## Br2Ni, two-dimensional (2D) nanosheet
PBE results
CBM depth below vacuum: 5.18 eV

## Ag2Ga2SSeTe2, two-dimensional (2D) nanosheet, on the lattice of In2Ga2SeSTe2
PBE results
CBM depth below vacuum: 3.57 eV

## GaIn3Te4, two-dimensional (2D) nanosheet, +4.5% biaxial strain in its plane
LDA results
CBM depth below vacuum: 4.95 eV

## SnSb2Te4, sheet, -0.8% biaxial strain in its plane
PBE+SOC results
CBM depth below vacuum: 4.36 eV

## In4SSeTe2, two-dimensional (2D) nanosheet
PBE results
remark: doubtful
CBM depth below vacuum: 4.30 eV

## Sc2Se2Te, two-dimensional (2D) nanosheet
LDA results
CBM depth below vacuum: 4.87 eV

## AlInO3, two-dimensional (2D) nanosheet
PBEsol+SOC results
remark: doubtful
CBM depth below vacuum: 7.23 eV

## FIPb, two-dimensional (2D) nanosheet, +1.5% biaxial strain in its plane
PBE results
CBM depth below vacuum: 4.35 eV